DFT results

Ti4Ge3Si [P21/m] was studied in r²SCAN, where its cell volume per atom equals 16 Å^3/atom.
DyClF2 [Cmcm] was studied in HSE06 (remark: 4f levels left out), where its calculated minimum vertical gap between the valence and conduction bands equals 6.77 eV.
Within HSE06, a neutral Se vacancy in ScAgSe2 [P-3m1] (selenium-rich environment) is found to have a ΔEf of 2.2 eV.
InTi3B(100) surface [Pm-3m] was studied in r²SCAN (remark: on the Ti2B side of (100), with the saddle 0.57 eV below the gas), where its energy barrier for dissociating gaseous NH3 on the surface (r²SCAN) equals 0.00 eV.
An O self-interstitial in NiBaO2 [Cmcm] was studied in r2SCAN+U (remark: may include the filling of a band), where its binding energy Eb of one inserted O atom equals 1.23 eV.
Within PBEsol, Hf4C3N [R-3m] is found to have a density of 13.16 g/cm3, a formation energy with respect to competing phases of 9 meV atom⁻¹ and a Fermi-level density of states of 0.15 per eV per atom.
GaCu3Nb2(0001) surface [P63/mmc] was studied in r²SCAN, where its surface energy equals 1.9 J/m^2.
Within r2SCAN+rVV10, SiO2 [I-42d] is found to have an electron effective mass for density of states calculations of 0.54 m_e, a hole DOS mass of 8.05 m_e, a smallest splitting between the lowest and next conduction bands near the conduction band minimum of 3.03 eV, an effective electron mass mn* in the direction of lowest mass of 0.54 m_e, a largest principal value of the conduction-band effective mass tensor of 0.54 m_e and a splitting between the spin-up and spin-down conduction band minima of 0.00 eV. In experiments on SiO2 (amorphous), the electron mass is 0.5 m_e (film, tunnelling effective mass, thermally grown thin oxide, Fowler-Nordheim tunnelling).
Hf5B6 [Cmmm] was studied in r²SCAN, where its bulk modulus equals 215 GPa.
ZnFe2(01-11) surface [P-3m1] was studied in r²SCAN, where its meta-GGA (r2SCAN) adsorption energy for *O equals -0.77 eV, its meta-GGA (r2SCAN) adsorption energy for *N equals -0.32 eV and its r2SCAN-calculated ΔΔE_ads(N − O) equals 0.448 eV.
Within HSE06, Ti2Ba3O7 [I4/mmm] is found to have a calculated electronic band gap of 3.4 eV.
Within HSE06, SnCu2Tl2Te4 [Fmm2] is found to have a valence-band Nv*K* at the HSE06 level of 2.9, a minimum effective mass of holes over all directions at the HSE06 level of 0.22 m_e, a largest eigenvalue of the HSE06 hole effective mass tensor of 1.80 m_e, a minimum same-k energy spacing between the topmost valence band and the next near the valence band maximum in HSE06 of 0.09 eV, an assured hole complexity factor calculated with the HSE06 hybrid functional of 2.7 and an assured valence-band density of states effective mass at the HSE06 level of 0.98 m_e.